DFT results

## hexagonal WC (space group P-6m2), r2SCAN structure
LAK results
product ρλ of resistivity and mean free path (constant mean free path, along a): 36.3 ×10⁻¹⁶ Ω m²
product ρλ of resistivity and mean free path (constant mean free path, along c): 36.8 ×10⁻¹⁶ Ω m²
product ρλ of resistivity and mean free path (constant mean free path, from the conductivity's mean over directions): 36.5 ×10⁻¹⁶ Ω m²

## H₂S on β-Si₃N₄(0001) (6.0 F/nm², 6.0 NH/nm²), coverage 0.67 per nm², intact
r2SCAN+rVV10 results
shortest nonbonded distance from adsorbate S to surface H: 2.71 Å
largest change in S-H bond length on adsorption: 0.001 Å

## IGZO (ZnInGaO₄) (space group R3m), Sn substituting for Ga, ordered model, charge +1
HSE results
remark: its small supercell probably lowers the symmetry
on-site force constant of Sn (softest direction): 30.5 eV/Å²
on-site force constant of Sn (intermediate direction): 30.5 eV/Å²
on-site force constant of Sn (stiffest direction): 31.5 eV/Å²

## O vacancy filled by one H in amorphous In-Ga-Zn oxide, In:Ga:Zn atomic ratio 2:1:3, charge +1, with H bonded to Zn at 1.73 Å, In at 2.41 Å, and 2.80 Å from the nearest O
r²SCAN results
remark: a learned potential made the glass; this method's wavenumbers just missed their lab check
highest harmonic wavenumber of H: 1070 cm-1
Bader charge of H: -0.48 e

## first transition state in the aqueous cleavage of the Si-H bond of Si(GeH3)2(SiH3)-H (a cluster model of SiGe) by F⁻, 3 further explicit waters, etchant at 1 mol/L, associative path; at this point: Si-F forms
B3LYP-D4/C-PCM results
Si-H distance (bond to the leaving group): 1.485 Å
magnitude of the imaginary frequency: 49 cm-1
Si-F distance (forming bond): 2.048 Å
angle between the forming bond and the bond to the leaving group: 83 degrees

## α-quartz silicon(IV) oxide, P substituting for Si complexed with As substituting for Si, charge +1, spin 1/2, about C1 symmetry, nucleus: P with 4 O at 1.52 to 1.54 Å, part of the defect, 3.14 Å from the atom with the most spin
HSE results
remark: this charge is never the stable one
net spin on the atom (in its Voronoi cell): 0.007 electrons
net p spin on the atom (in its PAW sphere): 0.002 electrons
net d spin on the atom (in its PAW sphere): 0.007 electrons

## bare (111) facet of bixbyite-structured In₂O₃, ligand transfer O* + COF2 → O-COF* + F*, which hands F to a top In atom (originally bonded to 5 O), 1.78 nm² cell
r2SCAN+rVV10 results
remark: not checked against measurements; the ligand ends on another atom
reaction energy (from the separated reactants to the product, at the best site found): -2.60 eV

## heavily antimony-doped germanium (Fd-3m, 3.12% of sites substituted, 1.4×10²¹ cm⁻³), periodic array of neutral dopants, at the undoped r2SCAN lattice, no spin-orbit coupling, conduction band edge taken at L
HSE06 on r2SCAN geometries results
remark: not checked against measurements
Fermi level above the conduction band edge (undoped host with as many electrons in rigid bands): 0.520 eV
density of states at the Fermi level (undoped host with as many electrons in rigid bands): 7.2e+21 per eV per cm³

## O vacancy in a stack of amorphous HfO₂ sandwiched between Ti₃AlC(001) electrodes, 2.1 Å from the electrode's outer plane at interface 2, at a site bonded to 2 Hf + 1 Ti, 7.2×10¹³ per cm²
GGA-PBEsol results
remark: one site in one model
number of Bader electrons that the electrode gains from the defect: 0.03

## aqueous conversion of [Cd(C6H4N3)(H2O)5]⁺ (octahedral, singlet, ligand bound by 1 ring N) to [Cd(C6H4N3)(H2O)4]⁺ (trigonal bipyramidal, singlet, ligand bound by 1 ring N), balanced by liquid water; ligand, in any protonation state: benzotriazole
r2SCAN-D4/SMD//B3LYP-D4 with no outer waters results
remark: not checked against measurements
standard Gibbs energy change at 25 °C: 10.7 kJ/mol

## Pca2₁ Hf₀.₅Zr₀.₅O₂, (001) film at -2% biaxial strain, one quasi-random Hf16Zr16O64 cell, uniform polarization reversal through the tetragonal structure
r2SCAN+rVV10 results
remark: this method missed its lab check; real films switch at far lower fields
intrinsic coercive field from the path's steepest slope (forward): 16.0 MV/cm
intrinsic coercive field from the path's steepest slope (backward): 16.0 MV/cm

## cubic diamond (carbon), substitutional Ni atom, charge +1, 1 unpaired electron, no free-carrier scattering, 1e20 defects/cm³
r2SCAN + T-matrix and Boltzmann transport results
remark: this method missed its lab check on dopants that give free carriers; leaves out scattering by the defect's spin or reorientation; rough, as its spin state depends on the k-points; rough, as a distortion around the defect is nearly unstable
mean phonon-defect scattering rate from the force-constant change alone (4 THz): 2400 ns⁻¹
mean phonon-defect scattering rate from the force-constant change alone (6 THz): 170 ns⁻¹
mean phonon-defect scattering rate from the force-constant change alone (8 THz): 90 ns⁻¹
mean phonon-defect scattering rate from the force-constant change alone (12 THz): 77 ns⁻¹
mean phonon-defect scattering rate from the force-constant change alone (16 THz): 170 ns⁻¹
mean phonon-defect scattering rate from the force-constant change alone (24 THz): 110 ns⁻¹

## isolated system of one neutral calcium atom and one neutral iridium atom, lowest electronic state found, relative to the separate atoms
scalar-relativistic MP2 results
remark: not checked against measurements
interaction energy (0.8 Å apart): 384.8 eV
interaction energy (0.9 Å apart): 228.5 eV

## gas-phase dissociative electron attachment e⁻ + Hthd → thd + H⁻, parent molecule: 2,2,6,6-tetramethyl-3,5-heptanedione (enol), thd: the neutral radical of the 2,2,6,6-tetramethyl-3,5-heptanedionato ligand
ωB97M-V//ωB97X-D3(BJ) results
remark: not checked against measurements
thermochemical threshold energy at 0 K: 3.40 eV

## Cl segregated at the Σ3 (112)[1-10] symmetric tilt grain boundary in fcc Ir, one solute atom per 0.72 nm²
r²SCAN results
remark: only its sign was checked against measurements
Rice-Wang change in the work of separation per solute atom (negative if embrittling) (solute at its most stable site on either fracture surface): -5.34 eV
change in the work of separation per area (solute at its most stable site on either fracture surface): -1.18 J/m²

## a-In-Zn-O (cation ratio In:Zn = 1:5), O atom (bonded to 4 Zn; 3.41 Å from the defect) at interstitial H (charge -1; as H on metal; nearest metals Zn at 1.6 Å, Zn at 1.9 Å, Zn at 2.4 Å, Zn at 2.4 Å and Zn at 2.9 Å)
LAK on r2SCAN geometries results
remark: such values missed their lab check; a learned potential made the glass; usually not the lowest form at this charge
quadrupole coupling C_Q of ¹⁷O: 2.22 MHz

## amorphous In-Ga-Zn oxide (In:Ga:Zn = 1:1:2), O atom (bonded to 1 In, 1 Ga and 2 Zn; to 1 In, 1 Ga and 1 Zn without the defect; 2.76 Å from the defect) at interstitial H (charge -1; as H on metal; nearest metals Zn at 1.7 Å, In at 2.0 Å, Zn at 2.5 Å, Ga at 3.1 Å and Zn at 3.1 Å)
r²SCAN results
remark: not checked against measurements; a learned potential made the glass; usually not the lowest form at this charge; without the cell's charged background, about 0.2 eV higher per unit of positive charge; with the core hole its sign may differ
initial-state O 1s binding-energy shift (relative to its element's mean in the defect-free film): 0.01 eV
initial-state O 1s binding-energy shift (relative to the same atom without the defect): -0.12 eV

## SiCl₃ adsorbed on the Co(0001) surface
rev-vdW-DF2 results
net Bader charge on the adsorbate: -0.24 e
work function change on adsorption (one adsorbate per 0.85 nm²): 0.11 eV
highest harmonic wavenumber of the adsorbate: 514 cm-1

## thermal ALD of Ru on Ru(0001) from Ru(PhEt)(chd), then O2, then CH3OH, doses: 10 Pa for 2 s then 100 Pa for 10 s then 100 Pa for 10 s, with 5 s purges, PhEt: ethylbenzene, chd: 1,3-cyclohexadiene
a mean-field microkinetic model on RPBE//rev-vdW-DF2 (worse than guessing on published processes) results
remark: this model missed its lab check; the model has no sink for the precursor's carbon, so any that stays limits growth; no growth of Ru, with solid RuO2 favoured; that may be false, as this functional puts deposition too far uphill
net Ru growth per cycle (100 °C): 0.00 atoms/nm²
net Ru growth per cycle (200 °C): 0.00 atoms/nm²
net Ru growth per cycle (300 °C): -0.024 atoms/nm²

## bare Cu(111), reaction RuO4 → RuO3* + O* at a full inhibitor layer of 3-hexyne (bound by hexyne → C6H9* + ½ H2; 2.7 per nm²), 1.48 nm² cell, gas at 10 Pa
transition-state theory on rev-vdW-DF2//r2SCAN+rVV10 results
remark: not checked against measurements; the inhibitors move aside, over an unknown barrier; with estimated vibrations
Arrhenius activation energy of the reaction from the adsorbed state (250 °C): 0.61 eV
log10 of the rate constant of the reaction from the adsorbed state in s⁻¹ (250 °C): 7.3
log10 of the reverse rate constant in s⁻¹ (250 °C): 10.3
log10 of the forward rate per site in s⁻¹, ignoring the reverse reaction (250 °C): 4.3

## amorphous In-Ga-Zn-O (In:Ga:Zn = 3:1:1), Zn atom (bonded to 4 O at 1.91 to 2.02 Å), defect-free, quenched sample 2
r²SCAN results
remark: such values missed their lab check; a learned potential made the glass; the sign means little, as η is near 1
quadrupole coupling C_Q of ⁶⁷Zn: -14.0 MHz
field-gradient asymmetry η: 0.96

## the aqueous cleavage of the Si-N bond of Si(OSiH3)2(NH2)-NHSiH3 (a cluster model of silicon oxynitride) by acid hydrolysis with H3O⁺, 3 further explicit waters, etchant at 1 mol/L, associative path
PBE0-D3(BJ)/SMD//B3LYP-D4 results
remark: this method missed its lab check; the change with temperature is unreliable; ωB97M-V's Si-N barriers are far below those from measured etch rates
log10 of the Eyring rate per bond in s⁻¹ (80 °C, 1 mol/L of etchant): 6.9
log10 of the Eyring rate per bond in s⁻¹ (160 °C, 1 mol/L of etchant): 6.1

## antipolar Pbca HfO₂ (100) slab in vacuum (6 cation layers), indexed on a 10.0 × 5.2 × 5.0 Å cell, with 1 HF taken up on each face per 26 Å² cell
r2SCAN+rVV10 results
remark: not checked against measurements
mean bond length of OH bound to 2 cations (at the surface): 2.09 Å
mean Bader charge of OH bound to 2 cations (at the surface): -0.64 e

## ruthenium monoaluminide (RuAl) (space group Pm-3m), under a constant hydrostatic tension of 2 GPa, in shear on (110) along [001], other stresses relaxed, stress and strain counted from the hydrostatic state
r²SCAN results
remark: not checked against measurements; run without spin, though a magnetic state lies lower at the highest stress; approximate; only a few wavevectors were tested
true stress at the first instability (by a soft phonon): 17.3 GPa
engineering shear strain at the first instability: 18.2 %